Computed values

Janus SnSSe (P3m1), +1% biaxial strain in the (0001) plane, other dimensions held
functional: r2SCAN+D3(BJ)
strain energy: 2.268 meV atom⁻¹
mean in-plane stress (negative in compression): 1.506 GPa

alpha-titanium, -1.6% biaxial strain parallel to (0001)
functional: DFT (r2SCAN)
remark: without LO-TO splitting
highest-frequency Γ mode without LO–TO splitting: 181 cm^-1

InAgO (Cmme), at 9 GPa
functional: DFT (PBEsol)
density of states within about 0.4 eV of the Fermi energy: 0.139 states/eV per atom

GaAlSb2 (Cm), +1.6% uniaxial strain along [001], other dimensions held
functional: DFT (LDA)
strain energy: 1.977 meV atom⁻¹
σ (uniaxial, tension positive): 1.445 GPa

GaTaO4 (I41/amd)
functional: DFT (PBEsol)
shear modulus (VRH average): 83.50 GPa
Hill-averaged Young's modulus: 225.3 GPa
elastic stiffness coefficient c11: 446.3 GPa
elastic stiffness coefficient c12: 110.9 GPa
elastic stiffness coefficient c13: 156.9 GPa

HgZnSTe (Pmm2, no. 25), +0.8% biaxial strain parallel to (001)
functional: DFT (PBE)
volume per atom: 28.1 Å3/atom

Ta3WMo3 (R3m, no. 160), -0.75% biaxial strain parallel to (0001)
functional: DFT (PBEsol)
remark: doubtful: the k-mesh, or the interpolation on it, may be too coarse
density of states within about 0.2 eV of the Fermi energy: 0.471 states/eV per atom

TiNbRu4Al2 (P4/mmm, no. 123), +2% biaxial strain parallel to (001)
functional: DFT (PBEsol)
volume per atom: 14.3 Å3/atom

spinel magnesium gallium oxide
functional: DFT (PBE)
ΔHf: -2.11 eV atom⁻¹

Li2VBiO6 (R3), +2% biaxial strain in the (0001) plane
functional: GW (G₀W₀@PBE)
calculated bandgap energy: 2.26 eV

cubic GdNiSb
functional: WC
maximum local spin moment: 6.931 μB

SrMnCO2 (Pmmm), +1% uniaxial strain along [100]
functional: DFT (PBEsol)
density of states within about 0.4 eV of the Fermi energy: 0.393 states/eV per atom
maximum local spin moment: 1.918 μB
strain energy: 1.011 meV atom⁻¹
σ (uniaxial, tension positive): 2.949 GPa